Calculated properties

* ordered Hg0.75Zn0.25S0.75Se0.25 (Pm, no. 6): DFT (PBEsol) ΔHf -0.33 eV per atom
* thortveitite-type In2Ge2O7: r2SCAN+D3(BJ) ΔHf -1.87 eV per atom
* MoCd4 (Im-3m): DFT (r2SCAN) ΔHf 0.59 eV per atom
* TiTeHI (R3m, no. 160): DFT (r2SCAN) (remark: doubtful: it includes the strain energy of another functional's geometry) ΔHf -0.70 eV per atom
* Ga4GeAs2Se (I-42m): DFT (r2SCAN) ΔHf -0.41 eV per atom
* Ge2As2S5 (P-3m1): rVV10 ΔHf -0.28 eV per atom
* CrTe2 (Pa-3, no. 205): DFT (r2SCAN) ΔHf -0.31 eV per atom
* Sc6SbAs2Se3 (C2/m): hybrid DFT (HSE06) ΔHf -1.63 eV per atom
* CaCu4In (F-43m, no. 216): DFT (LDA) (remark: doubtful: it includes the strain energy of another functional's geometry) ΔHf -0.18 eV per atom
* PtCo2Cu3 (P-6m2, no. 187): DFT (PBEsol) ΔHf 0.12 eV per atom
* ordered CdS0.2Te0.8 (I-4m2, no. 119): DFT (PBEsol) ΔHf -0.41 eV per atom
* CsInS2 (I4/mcm, no. 140): r2SCAN+rVV10 (remark: doubtful: it includes the strain energy of another functional's geometry) ΔHf -1.19 eV per atom
* stannite BeCu2SnS4: hybrid DFT (HSE06) ΔHf -0.61 eV per atom
* α-PbO2 (Pbcn): rev-vdW-DF2 (remark: doubtful: it includes the strain energy of another functional's geometry) ΔHf -1.02 eV per atom [experimental value: formation enthalpy -63.2 kcal/mol (α, 298 K)]
* Pb4GeS3Se2 (I4mm, no. 107): DFT (r2SCAN) ΔHf -0.56 eV per atom
* Be2SnPbSb4 (I-4, no. 82): hybrid DFT (HSE06) ΔHf 0.01 eV per atom
* Ca2AgAuP2 (C2/m): hybrid DFT (HSE06) ΔHf -0.87 eV per atom
* Al4NAsSb2 (R3m): DFT (LDA) ΔHf -0.22 eV per atom
* CsY2TlSe4 (P-6m2, no. 187): DFT (r2SCAN) ΔHf -1.83 eV per atom
* V2Ga (I4/mmm): DFT (LDA) ΔHf -0.23 eV per atom
* Sn3Ge3C4 (R3m): DFT (r2SCAN) ΔHf 0.91 eV per atom
* ordered Ba0.75Ca0.25Te (Cmmm, no. 65): PBEsol+D3(BJ) ΔHf -1.83 eV per atom
* TlRbSe (F-43m, no. 216): DFT (LDA) ΔHf -0.62 eV per atom
* Zn2Cu3Ge (R-3m, no. 166): DFT (PBEsol) ΔHf 0.02 eV per atom
* NbSn2 (I4/mcm, no. 140): r2SCAN+D3(BJ)+SOC ΔHf -0.11 eV per atom
* CoNiGeSi3 (R3m, no. 160): DFT (PBEsol) ΔHf -0.46 eV per atom
* RuPt2Zn (P4/mmm, no. 123): DFT (r2SCAN) ΔHf -0.11 eV per atom
* Ti3Ta2NbFe3Ru3 (Cmm2, no. 35): PET-OMat-S (machine-learned potential) ΔHf -0.39 eV per atom
* LiMnCl6 (C2/m, no. 12): r2SCAN+rVV10 ΔHf -1.21 eV per atom
* Hf2Zr2CN (Cmmm, no. 65): DFT (PBEsol) ΔHf -1.02 eV per atom
* PdAs2 (Pnnm): DFT (r2SCAN) ΔHf -0.33 eV per atom
* Ba2AlSi (Amm2, no. 38): DFT (PBEsol) ΔHf -0.33 eV per atom